formula	system	method	remark	result
Ru(0001) with a terrace F density of 1.0 per nm²	etch step *RuOF + *F → RuOF2(g) (the Ru is an adatom, and takes F from the terrace), surface area of 1.01 nm² per cell	r²SCAN+rVV10	not checked against measurements	activation energy Ea 0.43 eV; activation energy of the reverse reaction, measured from the adsorbed products 0.28 eV
Si(100)-(2×1), with one H on each dimer atom	etch step (*Si)2(*SiH)GeF + HF(g) + H2O(g) → (*Si)(*SiH)GeF2 + *SiH + H2O(g) (HF breaking the Ge-Si back bond, with H2O as the proton's relay; Ge in place of the reacting Si atom), 1.18 nm² cell	ωB97M-V//r²SCAN+rVV10	r2SCAN+rVV10 missed its lab check on barriers	barrier height measured from the adsorbed state 2.12 eV; ETS − E_separated reactants 1.13 eV; activation energy of the reverse reaction, measured from the adsorbed products 1.65 eV
(10-14) MgCl2 surface	ligand transfer Cl* + Hacac → acac* + HCl, which hands acac to a top Mg atom (originally bonded to 5 Cl), surface area of 1.56 nm² per cell	RPBE//r²SCAN+rVV10	r2SCAN+rVV10 missed its lab check on barriers; a higher saddle may lie on the way; a lower path may exist; the saddle may be that of another motion	barrier height measured from the adsorbed state 1.02 eV; ETS − E_separated reactants 0.71 eV; activation energy of the reverse reaction, measured from the adsorbed products 0.04 eV
AlN(0001), with NH2 on three in four of the top Al atoms and NH3 on the rest	reaction N-H* + SiMe3(NMe2) → N-SiMe3* + HNMe2 (SiMe3(NMe2) = (dimethylamino)trimethylsilane), 1.00 nm² cell	ωB97M-V//r²SCAN+rVV10	r2SCAN+rVV10 missed its lab check on barriers; a lower path may exist; the polar slab has an unscreened field	barrier height measured from the adsorbed state 2.67 eV; energy of the transition state with respect to the separated reactants 2.00 eV
bare (0001) face of cobalt	reaction Ta(NMe2)5 → C10H29N5Ta* + H* (by C-H scission; Ta(NMe2)5 = pentakis(dimethylamido)tantalum), A = 0.84 nm² per cell	RPBE//r²SCAN+rVV10	r2SCAN+rVV10 missed its lab check on barriers; crowded by its periodic images	barrier height measured from the adsorbed state 0.51 eV; energy of the transition state with respect to the separated reactants 1.16 eV
otherwise H-covered 4H-SiC(000-1)	reaction H(g) + Cl* → HCl(g) (abstraction by a radical) at a surface C atom, a neighbouring C bears H, 0.98 nm² cell	ωB97M-V//r²SCAN+rVV10 with a CCSD(T) cluster correction	r2SCAN+rVV10 missed its lab check on barriers	ΔE‡ (from the adsorbed state) 0.18 eV; ETS − E(separated reactants) 0.18 eV; reverse reaction barrier relative to the adsorbed product state 1.13 eV; Ea,overall incl. desorption (largest energy increase from any state to a later one) 0.19 eV
Ir(111) surface, no adsorbates or surface termination groups	reaction Co(C5H5)(CO)* → Co(C5H5)* + CO* (further dissociation; following CoCp(CO)2 → Co(C5H5)(CO)* + CO*; the grafted Co is bonded to three Ir of the surface), A = 1.02 nm² per surface cell	RPBE//r²SCAN+rVV10	not checked against measurements; a structure isn't fully relaxed; other bonds change too; the saddle may be that of another motion	barrier height with respect to the start of the path -0.02 eV; overall barrier height, largest energy difference between any state and a later, higher one 0.01 eV
OH-terminated amorphous SiO2 (4.1 OH nm⁻²)	etch step (*O)2Si(OH)2 + H2O(g) + H2O(g) → (*O)Si(OH)3 + *OH + H2O(g) (H2O breaking the Si-O back bond, with a second H2O as the proton's relay; once the site has reacted with 1 H2O), initial d(Si-O) = 1.62, 1.63, 1.63, 1.64 Å at the reacting Si, 1.63 Å bond broken, cell area 1.45 nm²	RPBE//r²SCAN+rVV10	r2SCAN+rVV10 missed its lab check on barriers; a higher saddle may lie on the way; one patch of a glass that a learned potential made; one site of one small amorphous model; the surface is metastable, as it has a lower form	barrier height ΔE‡ above the adsorbed pre-reaction complex 1.67 eV; energy of the transition state with respect to the infinitely separated reactants 0.78 eV; activation energy of the reverse reaction starting from the adsorbed products 1.23 eV
anatase TiO2(001) hydroxylated to 4.7 terminal OH per nm²	etch step HBr(g) → Br (on 1 Ti) + H (on 1 O) (HBr splitting its H-Br bond, starting over Ti and O), surface area of 1.28 nm² per cell	HSE06-D3(BJ)//r²SCAN+rVV10	not checked against measurements	barrier height measured from the adsorbed state 0.18 eV; ETS − E_separated reactants -0.17 eV; reverse activation energy 0.42 eV; maximum energy climb along the reaction path, from any state to a later one 0.18 eV
β-Si3N4(0001), surface coverage 6.0 NH2 nm⁻² and 6.0 NH nm⁻²	reaction N-SiCl3* + H → N-SiCl2* + HCl (ligand's removal by a hydrogen atom; following N-H* + SiCl4 → N-SiCl3* + HCl; the grafted Si is bonded to one NH of the surface), A = 1.50 nm² per surface cell	ωB97M-V//r²SCAN+rVV10 with a CCSD(T) cluster correction	not checked against measurements; a lower path may exist	ΔE‡ (from the adsorbed state) 0.85 eV; ETS − E(separated reactants) 0.88 eV; reverse reaction barrier relative to the adsorbed product state 0.71 eV; Ea,overall incl. desorption (largest energy increase from any state to a later one) 0.88 eV
clean TiN(100)	reaction Ru(dmbd)(CO)3 → Ru(CO)3* + dmbd* (Ru(dmbd)(CO)3 = tricarbonyl(2,3-dimethylbutadiene)ruthenium) at a full inhibitor layer of butanethiol (bound by BuSH → C4H9S* + ½ H2; 5.6 per nm²), less one molecule per cell,, A = 1.78 nm² per cell	optB88-vdW//r²SCAN+rVV10	not checked against measurements; from a constrained structure, not a true saddle; its electronic state is in doubt; the inhibitors move aside, over an unknown barrier; the reference layer relaxed to a lower form	barrier height measured from the adsorbed state 4.88 eV
porous OSG (SiCOH) network of composition Si27C18O45H54 with three Si atoms for every two methyl groups	reaction Si-CH3 + H2O → Si-OH + CH4 of one molecule with one Si-CH3 bond, at the bond with the lowest-energy activated complex found	r²SCAN on r²SCAN+rVV10 geometries	barely checked against measurements; the glass is a bond-switching model; probably about 0.2 eV too low, to judge by coupled cluster on molecules	activation barrier ΔE‡ referenced to the molecule's most stable precursor state at the bond 1.95 eV
(100) surface of Si0.5Ge0.5 in the 2×1 reconstruction with one H at each end of every dimer	etch step (*Si)Si(OH)3 + H2O(g) + H2O(g) → *SiH + H2O(g) + Si(OH)4(g) (H2O breaking the last Si-Si back bond, with a second H2O as the proton's relay; once the site has reacted with 2 H2O), Si–O = 1.63/1.64/1.65 Å and Si–Si = 2.36 Å at the reacting Si before scission of its 2.36 Å bond, 1.22 nm² supercell	RPBE//r²SCAN+rVV10	r2SCAN+rVV10 missed its lab check on barriers; one random arrangement of the alloy	barrier height ΔE‡ above the adsorbed pre-reaction complex 1.03 eV; energy of the transition state with respect to the infinitely separated reactants 0.63 eV
amorphous MoO3 with 4.1 OH per nm² (a model of molybdenum's native oxide)	reaction O-H* + RuO4 → O* and (RuO4·H)*, 1.46 nm² cell	optB88-vdW//r²SCAN+rVV10	r2SCAN+rVV10 missed its lab check on barriers; a lower path may exist; one patch of a glass that a learned potential made	barrier height measured from the adsorbed state 1.13 eV; energy of the transition state with respect to the separated reactants 0.58 eV
hydroxylated monoclinic HfO2(-111) surface with terminal and bridging OH densities of 2.3 and 2.3 nm⁻², respectively	reaction O-H* + HfCp(NMe2)3 → O-Hf(C5H5)(NMe2)2* + HNMe2 (first ligand exchange), A = 1.31 nm² per surface cell	HSE06-D3(BJ)//r²SCAN+rVV10	r2SCAN+rVV10 missed its lab check on barriers; a barrierless path may exist; a higher saddle may lie on the way; a lower path may exist	ΔE‡ (from the adsorbed state) 0.04 eV; ETS − E(separated reactants) -1.46 eV
Re(0001) with a terrace Cl density of 1.0 per nm²	etch step *ReCl3 + *Cl → ReCl4(g) (the Re is an adatom, and takes Cl from the terrace), surface area of 1.05 nm² per cell	r²SCAN+rVV10	not checked against measurements; a higher saddle may lie on the way	activation energy Ea 0.81 eV; activation energy of the reverse reaction, measured from the adsorbed products 0.22 eV
fluorinated α-phase Al2O3(0001) with 15.3 F per square nanometre	ligand transfer F* + SiCl2(CH3)2 → Cl* + SiFCl(CH3)2, which hands Cl to a top Al atom (originally bonded to 3 O and 3 F), surface area of 1.37 nm² per cell	HSE06-D3(BJ)//r²SCAN+rVV10	r2SCAN+rVV10 missed its lab check on barriers; a surface atom is also pulled from its site	barrier height measured from the adsorbed state 2.97 eV; ETS − E_separated reactants 2.54 eV; activation energy of the reverse reaction, measured from the adsorbed products 1.10 eV
(001) SnF4 surface	ligand transfer F* + SiCl4 → Cl* + SiFCl3, which hands Cl to a top Sn atom (originally bonded to 6 F), surface area of 1.65 nm² per cell	rev-vdW-DF2//r²SCAN+rVV10	r2SCAN+rVV10 missed its lab check on barriers	barrier height measured from the adsorbed state 0.96 eV; ETS − E_separated reactants 0.72 eV; activation energy of the reverse reaction, measured from the adsorbed products 1.83 eV; Ea,overall (largest rise from any state to a later one, incl. desorption) 0.96 eV
amorphous Ta2O5 surface with an OH density of 4.7 nm⁻²	reaction Hf(OiPr)4 → Hf(OiPr)3* + OiPr* (Hf(OiPr)4 = tetraisopropoxohafnium), A = 1.27 nm² per cell	rev-vdW-DF2//r²SCAN+rVV10	r2SCAN+rVV10 missed its lab check on barriers; crowded by its periodic images; one patch of a glass that a learned potential made; the adsorbed molecule has a nearly broken bond; the saddle may be that of another motion; the slab has a lower form	barrier height measured from the adsorbed state 0.81 eV
amorphous InGaZnO4 surface with an OH density of 6.9 nm⁻²	reaction O-H* + O-MoF5* → (O)2MoF4* + HF (later ligand exchange; following O-H* + MoF6 → O-MoF5* + HF; the grafted Mo is bonded to one O and one OH of the surface), A = 1.16 nm² per surface cell	RPBE//r²SCAN+rVV10	r2SCAN+rVV10 missed its lab check on barriers; one patch of a glass that a learned potential made	reaction barrier 0.80 eV; reverse reaction barrier relative to the adsorbed product state 0.64 eV; Ea,overall incl. desorption (largest energy increase from any state to a later one) 0.80 eV
bare Cu(111)	reaction 2 CH3SO3* → C2H6SO3* + SO3* at a full inhibitor layer of methanesulfonic acid (bound by MeSO3H → CH3SO3* + ½ H2; 5.4 per nm²), 1.48 nm² cell	optB88-vdW//r²SCAN+rVV10	r2SCAN+rVV10 missed its lab check on layers' densities and losses	activation energy barrier 1.76 eV
model native oxide of Cu: Cu2O(100), bridging OH coverage 5.6 per nm²	reaction OH* + EtOH → OEt* + H2O (EtOH = ethanol), A = 1.43 nm² per cell	optB88-vdW//r²SCAN+rVV10	r2SCAN+rVV10 missed its lab check on barriers; a lower path may exist	barrier height measured from the adsorbed state 0.74 eV; energy of the transition state with respect to the separated reactants -0.02 eV
clean GaN(10-10)	reaction SiMe3(NMe2) → SiMe3* + NMe2* (dissociative adsorption), A = 0.99 nm² per surface cell	HSE06-D3(BJ)//r²SCAN+rVV10	r2SCAN+rVV10 missed its lab check on barriers	ΔE‡ (from the adsorbed state) 0.41 eV; ETS − E(separated reactants) -1.44 eV; reverse activation energy 1.00 eV
phosphosilicate glass with one P to eight Si (modelled as Si32P4O74)	reaction P-O + H2O → P-OH + H-O of one molecule with one P-O bond, at the bond with the lowest transition state found	rev-vdW-DF2 on r²SCAN+rVV10 geometries	barely checked against measurements; the glass is a bond-switching model; probably about 0.2 eV too low, to judge by coupled cluster on molecules; a higher saddle may lie on the way; the H passes by way of another atom	activation barrier ΔE‡ referenced to the molecule's most stable precursor state at the bond 1.12 eV